[RPBE on r2SCAN geometries] amorphous Ta₅₀Si₂₀N₃₀ with one added Li atom, relaxed from the largest voids, mean over sites (remark: not checked against measurements; a learned potential made the glass): solution energy (against bulk Li) = 0.03 eV
[r2SCAN] CuAl₂ [I4/mcm], Cl bound to the Cu vacancy, Cl next to 4 Al and 2 Cu, one Al atom moved from its own site to a site of Cu, including the vacancy's formation, Cl taken from Cl2 gas, removed Cu referred to the pure element (remark: not checked against measurements): solution energy (without zero-point energy) = 1.63 eV, solution energy (with zero-point energy) = 1.65 eV
[r2SCAN+rVV10] amorphous HfSiO4, one H2O molecule, at one cell's lowest site, centred 2.01 Å from the nearest atom of the undisturbed glass, closest contact H to O 1.41 Å (remark: not checked against measurements; a learned potential made the glass; bonds of the glass change; for the intact gas, which may also react with the glass): solution energy (from the free gas, negative if bound) = -1.35 eV, zero-point correction to the solution energy = 0.10 eV
[r2SCAN] one additional La atom in an amorphous SiO₂ network carrying one OH group per six Si atoms, charge +3, Fermi level at mid-gap, mean over cells' lowest sites (remark: not checked against measurements; the glass is a bond-switching model): solution energy (against bulk La) = -1.07 eV, solution energy (against a free La atom) = -5.00 eV
[r2SCAN] Mo₂N [I4₁/amd], nickel-on-nitrogen substitution, rich limits set by the pure elements or spontaneous vacancies, ignoring other compounds (remark: not checked against measurements; the host's order may not be its lowest; the perfect host can distort, which makes this less sure): solution energy (Mo-rich, Ni from bulk Ni) = 3.55 eV, solution energy (N-rich, Ni from bulk Ni) = 3.59 eV
[PBEsol on r2SCAN geometries] NiAl [Pm3̄m], tantalum-on-nickel substitution, rich limits set by the pure elements or spontaneous vacancies, ignoring other compounds (remark: not checked against measurements): solution energy (Ni-rich, Ta from bulk Ta) = 2.97 eV, solution energy (Al-rich, Ta from bulk Ta) = 1.86 eV
[rev-vdW-DF2 on r2SCAN+rVV10 geometries] methylated silica glass (SiCOH) with three Si atoms per methyl group (simulation cell Si₃₀C₁₀O₅₅H₃₀), one N2 molecule, at one cell's lowest site, centred 2.51 Å from the nearest atom of the undisturbed glass, closest contact N to H 2.62 Å (remark: not checked against measurements; the glass is a bond-switching model; a structure isn't fully relaxed): solution energy (from the free gas, negative if bound) = -0.22 eV
[PBEsol on r2SCAN geometries] RuAl [Pm3̄m], tungsten-on-ruthenium substitution, rich limits set by the pure elements or spontaneous vacancies, ignoring other compounds (remark: not checked against measurements): solution energy (Ru-rich, W from bulk W) = 1.45 eV, solution energy (Al-rich, W from bulk W) = 0.20 eV